GGA-PBEsol gives the band of the Hf-O stretch of O bonded to Hf and Zn (mixed with the motion of the slab's own bonds; one mode per cell) at the reacting site after the step Zn-O-H* + Hf(NMe2)4 → Zn-O-Hf(NMe2)3* + HNMe2 (earlier: ZnMe2 binds at O-H and loses Me as CH4, then H2O replaces the grafted group's Me with OH, releasing CH4) on (101)-oriented alpha-cristobalite SiO2 with 4.9 Q3 Si-OH surface sites per nm² (cell area 1.6 nm²) (remark: not checked against measurements; the product may have lower forms; less sure, as it couples to atoms that were held) a surface-normal component of the infrared intensity per cell of 220 km/mol.